Q: What does r2SCAN+rVV10 give for centrosymmetric orthorhombic (Pbcn) HfO2 with Ba dopants on 9.38% of the metal sites and dopant-compensating vacancies on 4.69% of the O sites (cell and ions relaxed to zero stress, single Hf29Ba3O61 SQS cell) (remark: not checked against measurements; a more distorted form of the stress-free polar phase is lower)?
A: The energy relative to the polar o-phase (Pca2_1) is -0.1 meV per formula unit.

Task: estimate the r2SCAN result for monoclinic P21/c Hf0.5Zr0.5O2 with uncompensated V_O on 3.12% of the O sites (cell and ions relaxed to zero stress, single Hf16Zr16O62 SQS cell) (remark: not checked against measurements).
Answer: energy relative to the polar o-phase (Pca2_1) -44.8 meV per formula unit

Task: estimate the HSE06 on r2SCAN+rVV10 geometries result for monoclinic (P21/c) HfO2 with Zr on 50% of cation sites, the dopants filling adjacent cation planes in turn, normal to the polar phase's b axis (Hf16Zr16O64 supercell, cell shape and volume relaxed to zero stress) (remark: not checked against measurements).
Answer: energy relative to the polar o-phase (Pca2_1) -65.6 meV per formula unit

Q: What does HSE06 on r2SCAN+rVV10 geometries give for tetragonal (P42/nmc) HfO2 co-doped with 3.12 at.% La and 3.12 at.% Nb (cation basis) (cell and ions relaxed to zero stress, single Hf30LaNbO64 SQS cell) (remark: the same calculation in r2SCAN+rVV10 missed its lab check; the tetragonal cell is distorted, and is tetragonal only on average)?
A: The energy relative to the polar o-phase (Pca2_1) is 52.2 meV per formula unit.

Q: What does LDA give for antipolar orthorhombic (Pbca) ZrO2 doped with 6.25 cat.% La, charge-compensated by oxygen vacancies on 1.56% of the O sites (cell and ions relaxed to zero stress, single Zr30La2O63 SQS cell) (remark: not checked against measurements)?
A: The energy relative to the polar o-phase (Pca2_1) is -6.1 meV per formula unit.

Task: estimate the r2SCAN result for antipolar orthorhombic (Pbca) HfO2 doped with 6.25 cat.% La, charge-compensated by oxygen vacancies on 1.56% of the O sites (cell and ions relaxed to zero stress, single Hf30La2O63 SQS cell) (remark: not checked against measurements).
Answer: energy relative to the polar o-phase (Pca2_1) -7.4 meV per formula unit

Q: What does r2SCAN give for antipolar orthorhombic (Pbca) HfO2 with Ce on 12.5% of the cation sites, with the dopants filling adjacent cation planes in turn, normal to the polar phase's a axis (Hf28Ce4O64 supercell, cell shape and volume relaxed to zero stress) (remark: not checked against measurements)?
A: The energy relative to the polar o-phase (Pca2_1) is -10.4 meV per formula unit.

Q: What does HSE06 on r2SCAN+rVV10 geometries give for orthorhombic Hf0.5Zr0.5O2 (Pbcn, nonpolar) doped with 6.25 cation% Sc and 3.12 anion% F (cell and ions relaxed to zero stress, single Hf15Zr15Sc2O62F2 SQS cell) (remark: not checked against measurements)?
A: The energy relative to the polar o-phase (Pca2_1) is 25.6 meV per formula unit.

Task: estimate the r2SCAN result for antipolar orthorhombic (Pbca) ZrO2 doped with 12.5 cat.% La, charge-compensated by oxygen vacancies on 3.12% of the O sites (cell and ions relaxed to zero stress, single Zr28La4O62 SQS cell) (remark: not checked against measurements; the polar phase is strongly distorted).
Answer: energy relative to the polar o-phase (Pca2_1) 3.4 meV per formula unit

Task: estimate the LDA result for monoclinic P21/c ZrO2 with uncompensated V_O on 1.56% of the O sites (Zr32O63 supercell, cell shape and volume relaxed to zero stress) (remark: not checked against measurements).
Answer: energy relative to the polar o-phase (Pca2_1) -33.3 meV per formula unit

Task: estimate the r2SCAN result for centrosymmetric orthorhombic (Pbcn) HfO2 with Pb dopants on 3.12% of the metal sites and dopant-compensating vacancies on 1.56% of the O sites (cell and ions relaxed to zero stress, single Hf31PbO63 SQS cell) (remark: not checked against measurements).
Answer: energy relative to the polar o-phase (Pca2_1) 27.9 meV per formula unit

Q: What does LDA give for Gd-doped tetragonal (P42/nmc) Hf0.5Zr0.5O2 with Gd on 6.25% of cation sites and compensating vacancies on 1.56% of O sites (cell and ions relaxed to zero stress, single Hf15Zr15Gd2O63 SQS cell) (remark: the same calculation in r2SCAN+rVV10 missed its lab check)?
A: The energy relative to the polar o-phase (Pca2_1) is -0.8 meV per formula unit.

Task: estimate the HSE06 on r2SCAN+rVV10 geometries result for (La,Nb)-codoped HfO2 in the non-polar Pbcn phase, with La on 6.25% and Nb on 6.25% of cation sites (cell and ions relaxed to zero stress, single Hf28La2Nb2O64 SQS cell) (remark: not checked against measurements).
Answer: energy relative to the polar o-phase (Pca2_1) -9.1 meV per formula unit

Q: What does r2SCAN+rVV10 give for tetragonal (P42/nmc) ZrO2 with Sn on 18.8% of the cation sites (stress-free, one quasi-random Zr26Sn6O64 cell) (remark: this method missed its lab check)?
A: The energy relative to the polar o-phase (Pca2_1) is 20.4 meV per formula unit.

Q: What does r2SCAN give for Hf0.5Zr0.5O2 in the tetragonal P42/nmc structure with Al replacing 12.5% of the cations and F replacing 6.25% of the anions (cell and ions relaxed to zero stress, single Hf14Zr14Al4O60F4 SQS cell) (remark: the same calculation in r2SCAN+rVV10 missed its lab check; a more distorted form of the stress-free polar phase is lower; the tetragonal cell is distorted, and is tetragonal only on average)?
A: The energy relative to the polar o-phase (Pca2_1) is -22.0 meV per formula unit.

Q: What does LDA give for tetragonal (P42/nmc) HfO2 with Ni on 3.12% of the cation sites and compensating vacancies on 1.56% of the O sites (stress-free, one quasi-random Hf31NiO63 cell) (remark: the same calculation in r2SCAN+rVV10 missed its lab check; the tetragonal cell is distorted, and is tetragonal only on average)?
A: The energy relative to the polar o-phase (Pca2_1) is 50.1 meV per formula unit.

Q: What does HSE06 on r2SCAN+rVV10 geometries give for m-Hf0.5Zr0.5O2 (space group P21/c) with substitutional La at 3.12% and Al at 3.12% of cation sites plus charge-compensating vacancies at 1.56% of O sites (cell and ions relaxed to zero stress, single Hf15Zr15LaAlO63 SQS cell) (remark: not checked against measurements)?
A: The energy relative to the polar o-phase (Pca2_1) is -50.8 meV per formula unit.

Task: estimate the r2SCAN+rVV10 result for Sb-doped monoclinic ZrO2 (P21/c) with Sb on 12.5% of cation sites and charge-compensating vacancies on 3.12% of O sites (cell and ions relaxed to zero stress, single Zr28Sb4O62 SQS cell) (remark: not checked against measurements).
Answer: energy relative to the polar o-phase (Pca2_1) -15.4 meV per formula unit

Q: What does r2SCAN give for monoclinic (P21/c) Hf0.5Zr0.5O2 with Ge on 3.12% of the cation sites (stress-free, one quasi-random Zr16Hf15GeO64 cell) (remark: not checked against measurements)?
A: The energy relative to the polar o-phase (Pca2_1) is -51.8 meV per formula unit.

Q: What does r2SCAN give for tetragonal (P42/nmc) ZrO2 with Lu on 6.25% of the cation sites and Nb on 6.25% of the cation sites (stress-free, one quasi-random Zr28Lu2Nb2O64 cell) (remark: the same calculation in r2SCAN+rVV10 missed its lab check)?
A: The energy relative to the polar o-phase (Pca2_1) is 19.9 meV per formula unit.

Q: What does PBEsol give for tetragonal (P42/nmc) HfO2 co-doped with 3.12 at.% In and 3.12 at.% Nb (cation basis) (cell and ions relaxed to zero stress, single Hf30InNbO64 SQS cell) (remark: the same calculation in r2SCAN+rVV10 missed its lab check)?
A: The energy relative to the polar o-phase (Pca2_1) is 69.0 meV per formula unit.

Task: estimate the PBEsol result for tetragonal (P42/nmc) HfO2 with Nd on 6.25% of the cation sites and compensating vacancies on 1.56% of the O sites (stress-free, one quasi-random Hf30Nd2O63 cell) (remark: the same calculation in r2SCAN+rVV10 missed its lab check; the tetragonal cell is distorted, and is tetragonal only on average).
Answer: energy relative to the polar o-phase (Pca2_1) 27.3 meV per formula unit

Q: What does HSE06 on r2SCAN+rVV10 geometries give for antipolar o-HfO2 (Pbca) with 6.25% anion-site N doping compensated by V_O on 3.12% of O sites (Hf32O58N4 supercell, cell shape and volume relaxed to zero stress) (remark: not checked against measurements)?
A: The energy relative to the polar o-phase (Pca2_1) is 2.9 meV per formula unit.

Q: What does PBEsol give for Sb-doped tetragonal (P42/nmc) Hf0.5Zr0.5O2 with Sb on 18.8% of cation sites and compensating vacancies on 4.69% of O sites (cell and ions relaxed to zero stress, single Hf13Zr13Sb6O61 SQS cell) (remark: the same calculation in r2SCAN+rVV10 missed its lab check; the tetragonal cell is distorted, and is tetragonal only on average)?
A: The energy relative to the polar o-phase (Pca2_1) is -10.7 meV per formula unit.